Computed values

| Crystal | Case | Method | Remark | Result |
|---|---|---|---|---|
| bare NiAl(110) | Cl atom (in Cl3MoO; bonded to Mo, and to Al of the surface; Cl-Mo 2.42 Å, Cl-surface Al 2.39 Å; one of 2 alike) of reacted MoOCl4 (split into Cl3MoO (on Al and Ni) and Cl (on Al and Ni)), coverage 1.08 per nm² | r2SCAN ΔSCF on r2SCAN+rVV10 geometries | not checked against measurements; other products may be lower | Cl 2p3/2 CLS vs. Mo-bonded Cl in gas-phase MoOCl<sub>4</sub> (WF of the adsorbate-free surface added) -2.04 eV; initial-state contribution to the chlorine 2p3/2 chemical shift from chlorine bonded to molybdenum in MoOCl<sub>4</sub> vapour, corrected by adding the adsorbate-free substrate's work function 0.05 eV; final-state component ΔE<sub>final</sub> of the Cl 2p3/2 shift from Cl bonded to Mo in MoOCl<sub>4</sub> gas, after addition of the work function of the surface without adsorbate -2.09 eV |
| dehydrated a-SiO<sub>2</sub> surface carrying free OH groups (1.4 per nm²) alongside strained, exposed Si atoms | Cl atom (in AlCl2; bonded to Al) of reacted AlCl3 (split into AlCl2 (on O) and Cl (on Si)), coverage 0.69 per nm² | HSE06 ΔSCF on r2SCAN+rVV10 geometries | not checked against measurements; one small patch, and a learned potential made the glass; the surface is metastable, as it has a lower form; other products may be lower | ΔE<sub>B</sub>(Cl 2p3/2) relative to Al-bonded Cl in AlCl<sub>3</sub> gas -1.80 eV |
| (2×1)-reconstructed Si<sub>0.5</sub>Ge<sub>0.5</sub>(100) with each dimer atom capped by a single H | Cl atom (bonded to Si of the surface) of reacted GeCl4 (split into Cl3Ge (on Ge) and Cl (on Si)), coverage 0.82 per nm² | PBEsol ΔSCF on r2SCAN+rVV10 geometries | not checked against measurements; one random arrangement of the alloy; other products may be lower | ΔE<sub>B</sub>(Cl 2p3/2) relative to Ge-bonded Cl in GeCl<sub>4</sub> gas -2.73 eV |
| Mo(110) with half a monolayer of O adsorbed at three-fold hollows in a (2×1) pattern | Cl atom (bonded to Ti, and to 3 Mo of the surface) of intact adsorbed TiCl4, coverage 0.89 per nm² | RPBE ΔSCF on r2SCAN+rVV10 geometries | not checked against measurements; partly dissociated, with a bond stretched by over 18%; at best metastable, as a reacted form is lower | Cl 2p3/2 CLS vs. Ti-bonded Cl in gas-phase TiCl<sub>4</sub> (WF of the adsorbate-free surface added) -1.94 eV |
| AlN(0001) with NH<sub>3</sub> adsorbed on a quarter of the first-layer Al atoms and NH<sub>2</sub> on all the others | Cl atom (bonded to Zr; accepting an H bond from N; one of 4 alike) of intact adsorbed ZrCl4, coverage 1.00 per nm² | r2SCAN ΔSCF on r2SCAN+rVV10 geometries | not checked against measurements; the slab has an unscreened polarization field | ΔE<sub>B</sub>(Cl 2p3/2) relative to Zr-bonded Cl in ZrCl<sub>4</sub> gas -4.50 eV; initial-state term of ΔE<sub>B</sub>(Cl 2p3/2) relative to Cl attached to Zr in ZrCl<sub>4</sub> gas -3.39 eV; screening contribution to the Cl 2p3/2 binding energy shift with respect to Cl bound to Zr in gaseous ZrCl<sub>4</sub> -1.11 eV |
| bare CoSi2(111), ending in a Si-Co-Si trilayer | Cl atom (in Cl3Ge; bonded to Ge, and to Si of the surface) of reacted GeCl4 (split into Cl3Ge (on Co and Si) and Cl (on Co and Si)), coverage 0.91 per nm² | RPBE ΔSCF on r2SCAN+rVV10 geometries | not checked against measurements; other products may be lower | Cl 2p3/2 CLS vs. Ge-bonded Cl in gas-phase GeCl<sub>4</sub> (WF of the adsorbate-free surface added) -2.82 eV |
| Ge(100)-(2×1) slab with one OH at the same end of every dimer in a row and one H at the opposite end | Cl atom (in ClMoO2; bonded to Mo) of the adsorbed product of the step O-H* + MoO2Cl2 → O-MoO2Cl* + HCl, coverage 0.78 per nm² | r2SCAN ΔSCF on r2SCAN+rVV10 geometries | not checked against measurements; the product may have lower forms; less sure, as electrons probably drifted into a level that the hole pulls down | ΔE<sub>B</sub>(Cl 2p3/2) relative to Mo-bonded Cl in MoO<sub>2</sub>Cl<sub>2</sub> gas -2.76 eV; screening contribution to the Cl 2p3/2 binding energy shift with respect to Cl bound to Mo in gaseous MoO<sub>2</sub>Cl<sub>2</sub> -1.48 eV |
| amorphous InGaZnO4 with 6.9 OH per nm² | Cl atom (bonded to Mo, and to Ga of the surface; accepting an H bond from O) of intact adsorbed MoO2Cl2, coverage 0.86 per nm² | r2SCAN ΔSCF on r2SCAN+rVV10 geometries | not checked against measurements; one small patch, and a learned potential made the glass; the surface is metastable, as it has a lower form; partly dissociated, with a bond stretched by over 18%; at best metastable, as a reacted form is lower; a bond of the surface opens | ΔE<sub>B</sub>(Cl 2p3/2) relative to Mo-bonded Cl in MoO<sub>2</sub>Cl<sub>2</sub> gas -2.93 eV; initial-state term of ΔE<sub>B</sub>(Cl 2p3/2) relative to Cl attached to Mo in MoO<sub>2</sub>Cl<sub>2</sub> gas -1.74 eV; screening contribution to the Cl 2p3/2 binding energy shift with respect to Cl bound to Mo in gaseous MoO<sub>2</sub>Cl<sub>2</sub> -1.19 eV |